- ordered Zn0.75Cd0.25Te (P-43m): Stillinger-Weber (force field) highest Γ-point phonon frequency of the simulation cell 271.6 cm⁻¹, formation energy referenced to the F-43m phases of CdTe and ZnTe 6.916 meV per atom
- ordered GaTe0.5S0.5, freestanding sheet: DFT (PBEsol) highest Γ-point phonon frequency of the simulation cell 316.5 cm⁻¹
- cubic SrSnO3: MACE-MPA-0 (machine-learned potential) highest Γ-point phonon frequency of the simulation cell 773.9 cm⁻¹
- calcite-type VBO3 (R-3c): SevenNet-0 (machine-learned potential) highest Γ-point phonon frequency of the simulation cell 1057 cm⁻¹
- ordered In0.5Ga0.5N (P-4m2): PET-MAD-S 1.6 (machine-learned potential) highest Γ-point phonon frequency of the simulation cell 626.3 cm⁻¹, formation energy referenced to the F-43m phases of GaN and InN 50.04 meV per atom
- Si3C (Fmm2): GFN1-xTB (tight binding) (remark: doubtful: it relaxed to a cell whose proportions differ from the given one's by over 8%) highest Γ-point phonon frequency of the simulation cell 593.5 cm⁻¹, mixing enthalpy (reference states: Si and C, both in space group I4/mmm) 141.4 meV per atom
- ordered Sn0.2Si0.8C (Imm2): GFN1-xTB (tight binding) highest Γ-point phonon frequency of the simulation cell 871.1 cm⁻¹
- TlIn3S4 (I-42m): PET-OMat-S (machine-learned potential) highest Γ-point phonon frequency of the simulation cell 301.5 cm⁻¹
- K2AgP (Cmcm): DFT (PBE) highest Γ-point phonon frequency of the simulation cell 281.2 cm⁻¹
- Hf4TeS3O20 (Pm): SevenNet-l3i5 (machine-learned potential) highest Γ-point phonon frequency of the simulation cell 1124 cm⁻¹, formation energy referenced to the Pnma phases of HfSO5 and HfTeO5 10.03 meV per atom
- Mg2SnGeO6 (R3): DFT (PBEsol) highest Γ-point phonon frequency of the simulation cell 692.8 cm⁻¹
- YCl3 (P6_3/m): DFT (PBE) (remark: doubtful: it relaxed to a cell whose proportions differ from the given one's by over 8%) highest Γ-point phonon frequency of the simulation cell 264.6 cm⁻¹
- GaAlO3 (R32): DFT (PBEsol) highest Γ-point phonon frequency of the simulation cell 699.8 cm⁻¹
- ordered Hf0.5Zr0.5PI (Pm): PBE+D3(BJ) highest Γ-point phonon frequency of the simulation cell 327.9 cm⁻¹, formation energy referenced to the P3m1 phases of ZrPI and HfPI 0.271 meV per atom
- ordered Al0.25In0.5Ga0.25As (P-42m): DFT-LDA highest Γ-point phonon frequency of the simulation cell 343.7 cm⁻¹, formation energy referenced to the P-43m phases of In3GaAs4 and Al3GaAs4 6.108 meV per atom
- ordered GaAs0.25P0.75 (P-43m): PBE+D3(BJ) highest Γ-point phonon frequency of the simulation cell 360.4 cm⁻¹, formation energy referenced to the F-43m phases of GaAs and GaP 5.722 meV per atom